Within LAK on r2SCAN geometries, an O atom (bonded to 1 In, 1 Ga and 1 Zn; 3.78 Å from the defect) at an O vacancy with one H 3.5 Å away (charge -1; as H on metal; the missing O was bonded to 1 Ga and 3 Zn; the metals nearest to the vacant site are Zn at 1.5 Å, Ga at 1.7 Å, Zn at 2.0 Å, In at 3.3 Å and Ga at 3.5 Å) in amorphous oxide with a metal composition of In:Ga:Zn = 3:2:1 (remark: such values missed their lab check; a learned potential made the glass; metals trap two of the electrons, and in HSE06 such forms are almost never as stable as charge +1) is found to have a quadrupole coupling C_Q of ¹⁷O of 4.95 MHz.
Within DFT (r2SCAN), an O atom (bonded to 4 Zn at 1.94 to 2.08 Å) in amorphous oxide of Ga and Zn in the atomic ratio 1:2 (melt-quench model no. 3, without defects) (remark: such values missed their lab check; a learned potential made the glass) is found to have a quadrupole coupling C_Q of ¹⁷O of 2.48 MHz and a field-gradient asymmetry η of 0.75.
Within DFT (r2SCAN), an O atom (bonded to 2 Ga and 1 Zn; 2.82 Å from the defect) at interstitial H (charge -1; as H on metal; nearest metals Ga at 1.8 Å, Zn at 1.8 Å, Zn at 2.8 Å, In at 2.9 Å and Ga at 3.1 Å) in amorphous oxide with a metal composition of In:Ga:Zn = 1:3:2 (remark: such values missed their lab check; a learned potential made the glass; usually not the lowest form at this charge) is found to have a quadrupole coupling C_Q of ¹⁷O of 4.45 MHz and a field-gradient asymmetry η of 0.30.
Within HSE06 on r2SCAN geometries, an O atom (bonded to 1 Ga and 2 Zn at 1.90 to 1.91 Å) in amorphous oxide of Ga and Zn in the atomic ratio 1:1 (melt-quench model no. 8, without defects) (remark: such values missed their lab check; a learned potential made the glass) is found to have a quadrupole coupling C_Q of ¹⁷O of 4.52 MHz.
Within HSE06 on r2SCAN geometries, an O atom (bonded to 1 In and 2 Ga at 1.79 to 2.10 Å) in amorphous oxide of In and Ga in the atomic ratio 1:2 (melt-quench model no. 6, without defects) (remark: such values missed their lab check; a learned potential made the glass; the sign means little, as η is near 1) is found to have a quadrupole coupling C_Q of ¹⁷O of 4.79 MHz.
Within LAK on r2SCAN geometries, an O atom (bonded to 3 Ga; 2.99 Å from the defect) at an O vacancy holding two H (charge 0; as two H on metals; the missing O was bonded to 3 Ga; nearest metals Ga at 1.8 Å, Ga at 1.9 Å, Ga at 2.0 Å, Ga at 2.8 Å and Ga at 3.2 Å) in amorphous Ga2O3 (remark: such values missed their lab check; a learned potential made the glass) is found to have a quadrupole coupling C_Q of ¹⁷O of 5.20 MHz.
An O atom (bonded to 1 In and 2 Zn; 2.99 Å from the defect) at an O vacancy (charge +2; the missing O was bonded to 4 In; nearest metals In at 2.3 Å, In at 2.4 Å, In at 2.5 Å, In at 2.8 Å and Zn at 3.4 Å) in amorphous oxide of In and Zn in the atomic ratio 2:1 was studied in LAK on r2SCAN geometries (remark: such values missed their lab check; a learned potential made the glass), where its quadrupole coupling C_Q of ¹⁷O equals 5.73 MHz.
An O atom (bonded to 1 In and 2 Ga at 1.83 to 2.20 Å) in amorphous oxide of In and Ga in the atomic ratio 1:1 (melt-quench model no. 8, without defects) was studied in DFT (r2SCAN) (remark: such values missed their lab check; a learned potential made the glass), where its quadrupole coupling C_Q of ¹⁷O equals 4.75 MHz and its field-gradient asymmetry η equals 0.51.
An O atom (bonded to 4 Zn; 3.20 Å from the defect) at interstitial H (charge -1; as H on metal; nearest metals Zn at 1.6 Å, Zn at 1.7 Å, Zn at 2.8 Å, Zn at 3.1 Å and Zn at 3.2 Å) in amorphous oxide of In and Zn in the atomic ratio 1:3 was studied in DFT (r2SCAN) (remark: such values missed their lab check; a learned potential made the glass; usually not the lowest form at this charge; includes a lasting rearrangement of the glass; the sign means little, as η is near 1), where its quadrupole coupling C_Q of ¹⁷O equals -3.07 MHz and its field-gradient asymmetry η equals 0.94.
Within HSE06 on r2SCAN geometries, an O atom (bonded to 3 Ga at 1.83 to 2.02 Å) in amorphous oxide of Ga and Zn in the atomic ratio 5:1 (melt-quench model no. 5, without defects) (remark: such values missed their lab check; a learned potential made the glass) is found to have a quadrupole coupling C_Q of ¹⁷O of 5.95 MHz.
Within LAK on r2SCAN geometries, an O atom (bonded to 1 In, 1 Ga and 1 Zn; 3.38 Å from the defect) at an O vacancy with one H 2.6 Å away (charge -1; as H on metal; the missing O was bonded to 1 In and 2 Ga; the metals nearest to the vacant site are Ga at 1.4 Å, In at 1.9 Å, Ga at 2.1 Å, Zn at 3.1 Å and Ga at 3.4 Å) in amorphous oxide with a metal composition of In:Ga:Zn = 1:4:1 (remark: such values missed their lab check; a learned potential made the glass; metals trap two of the electrons, and in HSE06 such forms are almost never as stable as charge +1; the sign means little, as η is near 1) is found to have a quadrupole coupling C_Q of ¹⁷O of 4.92 MHz.
Within HSE06 on r2SCAN geometries, an O atom (bonded to 2 Ga and 1 Zn; 2.92 Å from the defect) at interstitial H (charge -1; as H on metal; nearest metals Zn at 1.6 Å, Zn at 1.8 Å, In at 2.6 Å, Ga at 3.1 Å and Ga at 3.4 Å) in amorphous In-Ga-Zn oxide (In:Ga:Zn = 2:3:1) (remark: such values missed their lab check; a learned potential made the glass; usually not the lowest form at this charge; includes a lasting rearrangement of the glass) is found to have a quadrupole coupling C_Q of ¹⁷O of 3.73 MHz.